Formula; Space group; System; Theory; Remark; Result
gaseous AlHI; -; name: hydridoiodoaluminium; binary-encounter-Bethe (BEB) theory on G0W0 levels//ωB97X-D3(BJ); not checked against measurements; "total ionization cross section at an incident electron energy of 10 eV 0.324 Å²; total ionization cross section at an incident electron energy of 12 eV 1.49 Å²; total ionization cross section at an incident electron energy of 15 eV 3.49 Å²; total ionization cross section at an incident electron energy of 20 eV 6.10 Å²; total ionization cross section at an incident electron energy of 30 eV 8.79 Å²; total ionization cross section at an incident electron energy of 50 eV 9.89 Å²"
GaSb (F-43m) with S on 1.56% of the Sb sites (2.7×10²⁰ cm⁻³); -; periodic array of neutral dopants, at the undoped r2SCAN+rVV10 lattice, no spin-orbit coupling; TASK on r²SCAN geometries; "the same calculation in HSE06 missed its lab check; the sampled k-points may miss some valleys"; "optical bandgap increase of the undoped host with as many excess electrons in a homogeneous neutralizing background 0.459 eV; electron optical mass in the jellium-doped pure host at equal carrier density 0.159 mₑ; unscreened plasma energy Ep of the undoped host with an equal conduction-electron density on a uniform positive background 1.54 eV"
alpha-Al2O3; R-3c; Mg on Al's site, net spin 1 μB at charge 0 and 0 μB at charge -1; r2SCAN; "depends on the cell's size; from an extrapolated curve; such values missed their lab check"; "structural relaxation energy of the q = 0 state from the atomic positions of the q = -1 state 0.43 eV; Huang–Rhys factor in charge state 0, starting from the geometry of charge state -1 4.3"
gaseous GeMe3(tBu); -; name: (tert-butyl)trimethylgermane; binary-encounter-Bethe (BEB) theory on Hartree-Fock orbitals with an ωB97M-V threshold; this method missed its lab check; maximum total electron-impact ionization cross section 22.9 Å²
clean GaN(10-10); -; "Al atom (in AlCl2; bonded to 2 Cl, and to 2 N and Ga of the surface) of reacted AlCl3 (split into AlCl2 (on Ga and N) and Cl (on Ga)), coverage 1.01 per nm²"; HSE06 ΔSCF on r²SCAN+rVV10 geometries; "its lab check passed, but had no case like this; its calibration, in a metal, may not carry over; other products may be lower"; EB(Al 2p3/2) (adsorbate-free surface E_vac = 0, calibrated to one experimental line) 79.67 eV
trisilicon tetranitride; P63/m; cleavage fracture on (11-21) planes, β-Si3N4-type structure, a corrugated cut whose sides interlock by 0.52 Å, with Si outermost on both sides; r²SCAN+rVV10 on r²SCAN geometries; "not checked against measurements; a lower structure may be missing; may depend on the slab's thickness"; ideal work of separation to form two surfaces relaxed with (1×1) periodicity 6.35 J/m2
Cl-terminated α-cristobalite SiO2(101) (4.9 Cl/nm²); -; "surface Cl atom (bonded to Si, and to Al of the adsorbate; level with the adsorbate-free surface's top heavy atom) beside reacted AlMe2Cl (split into CH3AlCl2 (with Cl from the slab, on Cl) and CH3 (on Si)), coverage 0.61 per nm²"; HSE06 ΔSCF on r²SCAN+rVV10 geometries; "its lab check passed, but had no case like this; other products may be lower"; EB(Cl 2p3/2) (adsorbate-free surface E_vac = 0, calibrated to one experimental line) 206.56 eV
gold dialuminide; Fm-3m; vacancy-mediated migration of iridium, on Al's site, paired with a vacancy of Al, rich limits set by the pure elements or spontaneous vacancies, ignoring other compounds; optB86b-vdW on r²SCAN geometries; "the same calculation in r2SCAN missed its lab check; diffusion in real samples may be far faster"; "Q with thermal equilibrium vacancies (Au-rich limit) 1.58 eV; Q with thermal equilibrium vacancies (Al-rich limit) 2.24 eV"
amorphous Ga-Zn oxide (Ga:Zn = 1:1); -; "O atom (bonded to 2 Ga and 2 Zn; 3.23 Å from the defect) at interstitial H (charge -1; as H on metal; nearest metals Zn at 1.7 Å, Zn at 1.7 Å, Zn at 3.2 Å, Ga at 3.3 Å and Ga at 3.3 Å)"; HSE06 on r²SCAN geometries; "such values missed their lab check; a learned potential made the glass; usually not the lowest form at this charge"; ¹⁷O NMR quadrupolar coupling parameter C_Q -2.74 MHz
zinc-blende GaP; F-43m; N on P's site next to Si on Ga's site, charge -1, atom: N with 1 Si at 1.72 Å and 2 Ga at 1.95 Å, part of the defect; PBEsol ΔSCF on r²SCAN geometries; "such values missed their lab check; one k-point can split like atoms by about 0.3 eV"; N 1s core-level binding energy shift relative to substitutional N on the P site in charge state 0 -1.25 eV
the reaction MoOCl4* → MoCl4* + O* on Mo(321) precovered with 16.2 B per nm²; -; 1.11 nm² cell; r²SCAN+rVV10//rev-vdW-DF2; "the same calculation in rev-vdW-DF2 missed its lab check on clean surfaces' barriers; the search may have missed a lower arrangement of the layer; the barrier may be far too high, as the top wasn't joined to the reactant; no saddle, as the path falls straight to the products"; E_max of the proposed path vs. gas-phase reactant -3.52 eV
amorphous W2N with one W atom replaced by Ag; -; mean over sites; RPBE on r²SCAN geometries; "not checked against measurements; a learned potential made the glass; only 2 sites gave a value; sites were chosen for an easy hop of the host's atom"; solute–vacancy binding energy for an adjacent W vacancy (positive = attraction) 0.29 eV
ferroelectric lithium metaniobate; R3c; point defect Ag_i; r2SCAN; "the guest may have taken a host atom's site; this charge state isn't settled"; d_min(Ag–O), q = +3 2.12 Å
Ni(CO)4* → Ni(CO)3* + CO* on Cl-precovered (5.2 nm⁻²) Ni/Si-terminated NiSi(111); -; 1.16 nm² cell; harmonic transition-state theory on rev-vdW-DF2; "this method missed its lab check on clean surfaces' barriers; an adsorbed state may be short-lived; the barrier may be far too high, as the path may not begin at the reactant's lowest pose; the layer rearranges into a higher form than its reference, and a lower one may exist; the search may have missed a lower arrangement of the layer; the barrier may be far too high, as the top wasn't joined to the reactant; no saddle, as the path falls straight to the products; may be too fast, as any rise to the separated fragments isn't counted"; "log10(kf/s⁻¹) at 200 °C 1.7; log10(kf/s⁻¹) at 300 °C 3.3; log10(kf/s⁻¹) at 400 °C 4.4"
amorphous ternary oxide containing gallium and zinc in a mole ratio of 1 to 2; -; "Zn atom (neighbours O at 1.88 and 1.98 Å; H at 1.53 Å; nearest metal Zn at 3.15 Å; 1.53 Å from the defect) at an O vacancy with one H 2.4 Å away (charge -1; as H on metal; the missing O was bonded to 1 Ga and 3 Zn; the metals nearest to the vacant site are Zn at 1.6 Å, Ga at 1.8 Å, Zn at 2.0 Å, Zn at 2.5 Å and Zn at 3.5 Å)"; r2SCAN; "such values missed their lab check; a learned potential made the glass; metals trap two of the electrons, and in HSE06 such forms are almost never as stable as charge +1"; "C_Q(⁶⁷Zn) 56.0 MHz; EFG tensor asymmetry 0.66"
Ru diffusion along the coincidence interface of Cu(111) with bcc Ta(110); -; matched at 14:10 surface cells, rotated by 10.2°, Ta strained by 3.1% and -2.7%; RPBE; "the same calculation in r2SCAN missed its lab check; an idealized interface"; relative stability of substitutional Ru (energy above the lowest-energy Ru state there) 0.00 eV
the aqueous cleavage of the Ti-O bond of Ti(OSiH3)2(OH)-OSiH3 (a cluster model of a silicate of Ti) by HF; -; 3 further explicit waters, etchant at 1 mol/L, a path on which the metal first binds the new group; PBE0-D3(BJ)/SMD//B3LYP-D4; "this method missed its lab check; includes the metal's uptake of water; the metal may hold too few waters; forms with a further bridge, which can be much lower, were left out"; "Gibbs energy change ΔG for forming the prereaction complex from the separated reactants at 25 °C 15.0 kJ mol⁻¹; Gibbs energy of activation for TS1 measured from the separated reactants (Ti-F formation and H transfer, 25 °C) 33.5 kJ mol⁻¹; ΔG for forming the first intermediate, with the bond unbroken and a new non-water ligand on the metal, from the separate reactants at 25 °C -18.2 kJ mol⁻¹; free energy of the hydrogen-transfer transition state TS2 with respect to the isolated reactants at 25 °C 15.9 kJ mol⁻¹; Gibbs free energy change at 25 °C from the separated reactants to the second intermediate, with the bond intact and a new non-water ligand on the metal center 8.3 kJ mol⁻¹; relative Gibbs energy of TS3 (Ti-O scission, 25 °C, separated reactants = 0) 28.5 kJ mol⁻¹"
hydrogenated amorphous carbon (a-C:H) with 36% H (modelled as C96H54); -; reaction C=C + HBr → C(Br)-CH of one molecule with one C=C bond, at one 1.34 Å bond picked as typical, with the attacked C bonded to 1 H and 2 C, and the double bond's other C to 3 C at angles of 114° and 123° to the bond; r²SCAN+rVV10; "not checked against measurements; the glass is a bond-switching model; other bonds change too; the molecule is no longer intact at the start"; reactant complex energy with respect to the isolated molecule and the empty glass 0.11 eV
amorphous In-Zn oxide (In:Zn = 5:1); -; "Zn atom (bonded to 4 O; 3.39 Å from the defect) at an O vacancy holding one H (charge +1; as H on metal; the missing O was bonded to 3 In; nearest metals In at 1.9 Å, In at 2.0 Å, In at 2.1 Å, Zn at 3.5 Å and In at 3.5 Å)"; r2SCAN; "not checked against measurements; a learned potential made the glass; without the cell's charged background, about 0.2 eV higher per unit of positive charge; with the core hole its sign may differ"; "Zn 1s XPS binding energy shift (initial-state approximation) referenced to the mean of all Zn sites in the defect-free film -0.08 eV; ΔEB(Zn 1s, initial state) with respect to the same site in the defect-free cell -0.17 eV"
H-covered Si(111); -; "reaction GeH3SiH3(g) + H* → SiH3* + GeH4(g) (exchange with a surface group; the molecule's Si atom gives one of its own H atoms to the leaving group, and takes the surface's) at a surface Si atom, 1.15 nm² cell"; r²SCAN+rVV10; not checked against measurements; "activation energy from the adsorbed state 1.89 eV; ΔETS (vs. separated reactants) 1.69 eV; backward activation energy from the adsorbed product complex 2.00 eV; overall ΔE‡ including the desorption step (greatest rise from any state to any that follows it) 1.89 eV"
SiO2 on Si(110); -; "Si atom (bonded to 3 O at 1.62 to 1.64 Å and 1 Si at 2.54 Å; 1.4 Å from the defect's centre; 2.2 Å into the amorphous SiO2 from the interface) at an O vacancy (charge 0; 0.9 Å into the amorphous SiO2 from the interface) in a stack"; HSE06; one small model of the interface; silicon partial atomic charge (IAO scheme, ground state) 1.48 e
diffusion of the interstitial O along the coincidence interface of Si-terminated CoSi2(111) with Ta-terminated WC-type TaN(0001); -; matched at 7:12 surface cells, rotated by 10.9°, TaN strained by -2.2% and -2.2%; r2SCAN; "this method missed its lab check; an idealized interface"; "migration barrier along [-101] 1.92 eV; migration barrier along [1-21] 1.92 eV; lowest-direction migration energy relative to bulk 0.77 eV; migration barrier in the easiest direction minus the bulk's, plus the segregation energy -0.79 eV"
rutile SnO2; P4_2/mnm; Re dopant on a Sn site, charge +2, spin 1/2, about D2h symmetry, nucleus: O with 1 Re at 1.94 Å and 2 Sn at 2.14 to 2.17 Å, 1.94 Å from the atom with the most spin, mean of 4 alike; PBEsol on HSE06 geometries; -; "isotropic ¹⁷O hyperfine constant A_iso -4.02 MHz; ¹⁷O anisotropic HFCC A_aniso (A∥ = A_iso + 2A_aniso) -4.95 MHz; eQV_zz/h at the ¹⁷O nucleus 3.29 MHz; net unpaired spin inside the atomic Voronoi polyhedron 0.040 electrons"
outward diffusion of O at the Ru(10-11) surface; -; the most weakly bound atom of an adsorbed layer of 15.1 O atoms/nm² (10 per cell), with the others left on the surface, from its most stable site up to 2.15 Å deep to that on the surface; RPBE + harmonic transition-state theory on rescaled rev-vdW-DF2 geometries and vibrations; "not checked against measurements; a lower route may have been missed; the highest saddle may be that of a move along the surface"; "base-10 logarithm of the rate constant in s⁻¹ at 200 °C 0.5; base-10 logarithm of the rate constant in s⁻¹ at 300 °C 2.7; base-10 logarithm of the rate constant in s⁻¹ at 400 °C 4.3"
β-gallium sesquioxide; C2/m; point defect Ta_Ga, charge +1, spin 1/2, on the Ga site with 6 O at a mean 2.00 Å, about Cs symmetry, nucleus: Ga with 4 O at 1.82 to 1.89 Å, 3.49 Å from the atom with the most spin, mean of 2 alike; HSE06; "sensitive to the k-mesh; rough, as it's sensitive to the k-mesh; the isotropic part lacks core polarization"; "isotropic hf interaction constant a of ⁶⁹Ga 11.0 MHz; anisotropic part (A∥ − a_iso)/2 of the ⁶⁹Ga hyperfine interaction 0.58 MHz"
diffusion of the pair of substitutional Si and a vacancy on Ni sites in bulk NiAl; -; -; PBEsol; "the same calculation in r2SCAN missed its lab check; the defect's lowest form includes an antisite, and might come apart; a path might leave an antisite behind"; E_mig 2.38 eV
amorphous phase of In-Ga-Zn-O with 1:3:2 cation stoichiometry; -; "Ga atom (bonded to 4 O; 3.58 Å from the defect) at interstitial H (charge -1; as H on metal; nearest metals Zn at 1.7 Å, Zn at 1.7 Å, Ga at 2.6 Å, Ga at 3.0 Å and Zn at 3.6 Å)"; LAK on r²SCAN geometries; "such values missed their lab check; a learned potential made the glass; usually not the lowest form at this charge"; quadrupole interaction constant C_Q of the ⁷¹Ga nucleus 20.0 MHz
AlN(10-10) with one NH2 on each surface Al atom and one H on each surface N atom; -; "Cl atom (bonded to Mo; Cl-Mo 2.54 Å) of intact adsorbed MoO2Cl2, coverage 1.08 per nm²"; HSE06 ΔSCF on r²SCAN+rVV10 geometries; not checked against measurements; chemical shift ΔEb of the chlorine 2p3/2 binding energy relative to chlorine bonded to molybdenum in MoO2Cl2 vapour -4.55 eV
an As vacancy near the interface of Al2O3 on As-terminated In0.5Ga0.5As(001); -; 3.8 Å into the In0.5Ga0.5As from interface 1, the upper As-terminated (001) face of In0.5Ga0.5As against Al2O3, at a site bonded to 2 Ga + 2 In; HISS; "one site in one model; includes a wider rearrangement of the stack; not converged with the cell's size; the same calculation in HSE06 missed its lab check"; "spacing of the (q/q−1) and (q+1/q) charge transition levels, U_eff = ε(q/q−1) − ε(q+1/q), at q = 0 -0.25 eV; spacing of the (q/q−1) and (q+1/q) charge transition levels, U_eff = ε(q/q−1) − ε(q+1/q), at q = -1 0.43 eV"
praseodymium-doped HfO2 in the polar Pca2_1 phase, Pr on 18.8% of cation sites with compensating V_O on 4.69% of O sites; -; stress-free, one quasi-random Hf26Pr6O61 cell; PBEsol; "not checked against measurements; the polar phase is strongly distorted"; "lattice parameter a 5.266 Å; b-axis lattice parameter 5.120 Å; lattice parameter c 5.165 Å"
platinum dialuminide; Fm-3m; free-standing [110] nanowire (d = 0.76 nm), 11 atoms per repeat, as Al7Pt4; r2SCAN; magnetic here, unlike the bulk, perhaps spuriously; "average change in bond distances from the unrelaxed bulk cut to the optimized geometry -3.2 %; max. NW cross-sectional width (nucleus to nucleus) 7.1 Å"
amorphous In-Ga-Zn oxide (In:Ga:Zn = 1:4:1); -; "O atom (neighbours Ga at 1.81 Å (which has 4 O), Ga at 1.90 Å (3 O), Ga at 2.04 Å (5 O); 2.89 Å from the defect) at an O vacancy (charge 0; the missing O was bonded to 1 In and 2 Ga; nearest metals Ga at 1.3 Å, Ga at 1.6 Å, In at 2.2 Å, In at 3.4 Å and Ga at 3.4 Å), 1 eV broadening, energy scale calibrated to ZnO's measured peak"; r²SCAN with half a core hole; "not checked against measurements; a learned potential made the glass"; "O K-edge absorption cross section at the 1st of 3 peaks 1.07 Mb; peak absorption cross section at the oxygen K edge (2nd peak out of 3) 1.02 Mb; O K-edge XANES peak cross-section (peak 3 of 3) 0.45 Mb"